PBE0-D3(BJ)//ωB97X-D3(BJ) predicts that the gas-phase dipolar dissociation e⁻ + BiI → Bi⁺ + I⁻ + e⁻ (remark: not checked against measurements; an atom's spin-orbit lowering may be too small) has a thermochemical threshold energy at 0 K of 6.62 eV.
PBE0-D3(BJ)//ωB97X-D3(BJ) predicts that the gas-phase dissociative ionization e⁻ + BMe(NH3) → BMe⁺ + NH3 + 2 e⁻ (remark: not checked against measurements) has a thermochemical threshold energy at 0 K of 9.02 eV.
PBE0-D3(BJ)//ωB97X-D3(BJ) gives the gas-phase dissociative electron attachment e⁻ + MeOH → CH3 + OH⁻ (parent molecule: methanol) (remark: not checked against measurements) a thermochemical threshold energy at 0 K of 2.23 eV.
CCSD(T)//ωB97X-D3(BJ) predicts that the gas-phase dissociative ionization e⁻ + SnHBr3 → SnBr3 + H⁺ + 2 e⁻ (remark: not checked against measurements) has a thermochemical threshold energy at 0 K of 16.46 eV.
ωB97M-V//ωB97X-D3(BJ) gives electron-impact cracking of SnF(NH2) gas to Sn(NH2)⁺ + F + 2e⁻ (remark: not checked against measurements) a thermochemical threshold energy at 0 K of 11.82 eV.
PBE0-D3(BJ)//ωB97X-D3(BJ) predicts that the gas-phase dipolar dissociation e⁻ + MgBr → Mg⁺ + Br⁻ + e⁻ (remark: not checked against measurements) has a thermochemical threshold energy at 0 K of 7.04 eV.
PBE0-D3(BJ)//ωB97X-D3(BJ) gives the gas-phase dissociative electron attachment e⁻ + Hf(NMe2)2(OH)2 → Hf(NMe2)2(OH)⁻ + OH (remark: not checked against measurements) a thermochemical threshold energy at 0 K of 5.30 eV.
B2GP-PLYP-D3(BJ)//ωB97X-D3(BJ) predicts that the CF3⁻ + Te DEA channel of gaseous Te(CF3) (remark: not checked against measurements) has a thermochemical threshold energy at 0 K of 0.41 eV.
PBE0-D3(BJ)//ωB97X-D3(BJ) predicts that the reaction VO2Br(g) + e⁻ → VO2(g) + Br⁻(g) (remark: not checked against measurements) has a thermochemical threshold energy at 0 K of 0.29 eV.
CCSD(T)//ωB97X-D3(BJ) gives the gas-phase dissociative electron attachment e⁻ + SiHMeCl2 → SiMeCl2 + H⁻ (remark: not checked against measurements) a thermochemical threshold energy at 0 K of 3.23 eV.
r2SCAN-D4//ωB97X-D3(BJ) predicts that the gas-phase dissociative ionization e⁻ + Ta(NEt)Cl3 → Ta(NEt)Cl2 + Cl⁺ + 2 e⁻ (remark: not checked against measurements) has a thermochemical threshold energy at 0 K of 17.98 eV.
PBE0-D3(BJ)//ωB97X-D3(BJ) gives the gas-phase dissociative ionization e⁻ + MoO2Cl(OiPr) → MoOCl(OiPr)⁺ + O + 2 e⁻ (remark: not checked against measurements) a thermochemical threshold energy at 0 K of 14.09 eV.
PBE0-D3(BJ)//ωB97X-D3(BJ) gives the gas-phase dissociative electron attachment e⁻ + GaH3(PMe3) → GaH3⁻ + PMe3 (remark: not checked against measurements) a thermochemical threshold energy at 0 K of 0.75 eV.
B2GP-PLYP-D3(BJ)//ωB97X-D3(BJ) predicts that the process e⁻ + TaO(NH2)3 → TaO(NH2)2⁻ + NH2 (DEA, gas phase) (remark: not checked against measurements) has a thermochemical threshold energy at 0 K of 3.66 eV.
B2GP-PLYP-D3(BJ)//ωB97X-D3(BJ) gives the gas-phase ion-pair formation e⁻ + Ru(Me-amd)(CO) → Ru(Me-amd)⁻ + CO⁺ + e⁻ (Me-amd: N,N'-dimethylacetamidinato) (remark: not checked against measurements) a thermochemical threshold energy at 0 K of 16.31 eV.
CCSD(T)//ωB97X-D3(BJ) gives the gas-phase dissociative electron attachment e⁻ + GeMeF2 → GeMeF + F⁻ (remark: not checked against measurements) a thermochemical threshold energy at 0 K of 0.52 eV.
r2SCAN-D4//ωB97X-D3(BJ) predicts that dissociative electron attachment to gas-phase WSF3 yielding WF3⁻ + S (remark: not checked against measurements) has a thermochemical threshold energy at 0 K of 4.16 eV.
CCSD(T)//ωB97X-D3(BJ) gives electron-impact cracking of SiH2(NSi2H6) gas to SiH(NSi2H6)⁺ + H + 2e⁻ (remark: not checked against measurements) a thermochemical threshold energy at 0 K of 10.47 eV.
PBE0-D3(BJ)//ωB97X-D3(BJ) gives the gas-phase EI fragmentation pathway TiF2Cl2 + e⁻ → TiF2Cl + Cl⁺ + 2e⁻ (remark: not checked against measurements) a thermochemical threshold energy at 0 K of 16.88 eV.
B2GP-PLYP-D3(BJ)//ωB97X-D3(BJ) predicts that the Cl⁻ + GaCl2(C2H4)⁺ ion-pair channel of gas-phase GaCl3(C2H4) under electron impact (remark: not checked against measurements) has a thermochemical threshold energy at 0 K of 7.69 eV.
PBE0-D3(BJ)//ωB97X-D3(BJ) gives the gas-phase ion-pair formation e⁻ + HfCpH → HfCp⁺ + H⁻ + e⁻ (remark: not checked against measurements; a ground state's spin is unsure; a structure keeps a stray imaginary mode) a thermochemical threshold energy at 0 K of 8.33 eV.
B2GP-PLYP-D3(BJ)//ωB97X-D3(BJ) gives the reaction ReO3(OH)(g) + e⁻ → ReO2(OH)(g) + O⁻(g) (remark: not checked against measurements) a thermochemical threshold energy at 0 K of 4.71 eV.
ωB97M-V//ωB97X-D3(BJ) predicts that the gas-phase dissociative electron attachment e⁻ + InH3(NCMe) → InH2(NCMe)⁻ (as loosely held pieces) + H (NCMe: acetonitrile) (remark: not checked against measurements) has a thermochemical threshold energy at 0 K of 1.73 eV.
PBE0-D3(BJ)//ωB97X-D3(BJ) gives the gas-phase dissociative electron attachment e⁻ + disilazane → NSi2H6⁻ + H (remark: not checked against measurements) a thermochemical threshold energy at 0 K of 1.65 eV.
ωB97M-V//ωB97X-D3(BJ) gives the gas-phase dissociative ionization e⁻ + tBuBr → CH3CBrCH3⁺ + CH3 + 2 e⁻ (parent molecule: tert-butyl bromide) a thermochemical threshold energy at 0 K of 10.84 eV.
r2SCAN-D4//ωB97X-D3(BJ) gives the reaction MoO2(NH2)2(g) + e⁻ → MoO2(NH2)(g) + NH2⁻(g) (remark: not checked against measurements) a thermochemical threshold energy at 0 K of 3.22 eV.
B2GP-PLYP-D3(BJ)//ωB97X-D3(BJ) gives the gas-phase dissociative ionization e⁻ + SiF4 → SiF3 + F⁺ + 2 e⁻ (remark: not checked against measurements) a thermochemical threshold energy at 0 K of 24.32 eV.
B2GP-PLYP-D3(BJ)//ωB97X-D3(BJ) predicts that the gas-phase dissociative electron attachment e⁻ + BMe3(NH3) → BMe2(NH3)⁻ (as loosely held pieces) + CH3 (remark: not checked against measurements) has a thermochemical threshold energy at 0 K of 4.57 eV.
ωB97M-V//ωB97X-D3(BJ) gives the reaction AlOF(g) + e⁻ → AlF(g) + O⁻(g) (remark: not checked against measurements) a thermochemical threshold energy at 0 K of 2.50 eV.
PBE0-D3(BJ)//ωB97X-D3(BJ) predicts that the dissociative (e,2e) reaction of gas-phase CS yielding C⁺ and atomic S (remark: not checked against measurements) has a thermochemical threshold energy at 0 K of 18.72 eV.
PBE0-D3(BJ)//ωB97X-D3(BJ) gives the gas-phase ion-pair formation e⁻ + In(iPr)2 → In(iPr)⁺ + iPr⁻ + e⁻ (remark: not checked against measurements) a thermochemical threshold energy at 0 K of 7.65 eV.
r2SCAN-D4//ωB97X-D3(BJ) predicts that the gas-phase dissociative ionization e⁻ + Te(vinyl) → Te⁺ + C2H3 + 2 e⁻ (remark: not checked against measurements) has a thermochemical threshold energy at 0 K of 11.60 eV.